[r²SCAN] In7P2AsSb4 [R3m]: E_f = -0.25 eV/atom
[GGA-PBEsol] half-Heusler MgPtSn: E_f = -0.68 eV/atom
[r²SCAN] AgHg₂LaBi₂ [P-3m1]: E_f = -0.31 eV/atom
[r²SCAN] Sr₄In₆O₁₂S [I-43m]: E_f = -2.06 eV/atom
[GGA-PBEsol] LiAs₃O₈ [C2/m]: E_f = -1.31 eV/atom
[revTPSS] Ba₂Al₃InO₈ [P3] (remark: doubtful: it includes the strain energy of another functional's geometry): E_f = -2.72 eV/atom
[r2SCAN-L] Ti2ZrSe2Te4 [P3m1] (remark: doubtful: it includes the strain energy of another functional's geometry): E_f = -0.85 eV/atom
[SOGGA] Sn3Sb2Se6 [P-31m] (remark: doubtful: it includes the strain energy of another functional's geometry): E_f = -0.29 eV/atom
[HSE06+D3(BJ)] C₁₂H₈Br₂CuN₄ [P-1] (remark: doubtful: it includes the strain energy of another functional's geometry): E_f = 0.01 eV/atom
[BLYP] RhCo₃Al₄ [P4/mmm] (remark: doubtful: it includes the strain energy of another functional's geometry): E_f = -0.66 eV/atom
[LDA] MgZnC₂N₄ [R-3m] (remark: doubtful: it includes the strain energy of another functional's geometry): E_f = -0.50 eV/atom
[r²SCAN] hexagonal Ga₂S₃ [P6₁]: E_f = -0.82 eV/atom; vs experimental value: Ga2S3 (Cc): formation enthalpy = -122.8 kcal/mol, or -1.065 eV/atom (298 K)
[r²SCAN] Nb₆FeSn₂ [P-62m]: E_f = -0.07 eV/atom
[GGA-PBEsol] ScIr₂Hf [Fm-3m]: E_f = -0.96 eV/atom
[MACE-MPA-0 (machine-learned potential)] cubic antiperovskite Ca3GeO [Pm-3m]: E_f = -1.63 eV/atom
[rVV10] CS₂ [Pnma]: E_f = 0.13 eV/atom
[r²SCAN] CaTiS3 [Pm-3m]: E_f = -1.59 eV/atom
[GGA-PBEsol] Sn₃Ge₃SeS₃Te₂ [P1], P1 chemical order, 50% hetero-pairs: E_f = -0.29 eV/atom
[WC] Au₂Ag₆P [Immm] (remark: doubtful: it includes the strain energy of another functional's geometry): E_f = 0.05 eV/atom
[GGA-PBEsol] Sn₄PbTe₅ [I4/m]: E_f = -0.30 eV/atom
[LDA] ZrSe2 [R-3m] (remark: doubtful: it includes the strain energy of another functional's geometry): E_f = -1.32 eV/atom
[GGA-PBEsol] AlB₄N₅ [I-4m2]: E_f = -1.21 eV/atom
[r²SCAN] MgPd2Zn [Fm-3m]: E_f = -0.66 eV/atom
[HSE06] Sc₄BiTeSeS [P2/m] (remark: doubtful: it includes the strain energy of another functional's geometry): E_f = -1.46 eV/atom
[r²SCAN] ZrPdSi [P6₃mc]: E_f = -0.92 eV/atom
[HSE06] Ac₂SeTeBr₂ [P-3m1]: E_f = -1.92 eV/atom
[RPA@r2SCAN] AlYAg₂ [Fm-3m] (remark: doubtful: it includes the strain energy of another functional's geometry): E_f = -0.33 eV/atom
[vdW-DF-cx] SnBi₄S₇ [P-3m1]: E_f = -0.53 eV/atom
[GGA-PBEsol] W₂CoAg₄Cu [P4/mmm]: E_f = 0.82 eV/atom
[mBEEF] In6AlSb7 [R3m] (remark: doubtful: it includes the strain energy of another functional's geometry): E_f = -0.20 eV/atom
[LDA] BaTi2HfO6 [P4/mmm] (remark: doubtful: it includes the strain energy of another functional's geometry): E_f = -3.23 eV/atom
[BEEF-vdW] GeSi5C2 [Pm] (remark: doubtful: it includes the strain energy of another functional's geometry): E_f = 0.35 eV/atom